Simulation summary

| Crystal | System | Theory | Work function [eV] |
|---|---|---|---|
| copper(II) oxide (CuO) | (101) thin film, thickness: approx. 8 Å | DFT (PBEsol) | 5.40 |